Simulation summary

At the r²SCAN level, an O atom (bonded to 1 In, 1 Ga and 1 Zn; 2.71 Å from the defect) at an O vacancy holding one H (charge +1; as H on metal; the missing O was bonded to 1 Ga and 2 Zn; nearest metals Ga at 1.7 Å, Zn at 2.2 Å, Zn at 2.3 Å, Ga at 3.2 Å and Ga at 3.4 Å) in amorphous InGaZnO4 (remark: not checked against measurements; a learned potential made the glass; without the cell's charged background, about 0.2 eV higher per unit of positive charge; with the core hole its sign may differ) shows an initial-state O 1s binding energy relative to the average for oxygen in the defect-free film of 0.41 eV and an initial-state O 1s core-level binding energy shift relative to the same atom in the defect-free structure of 0.20 eV.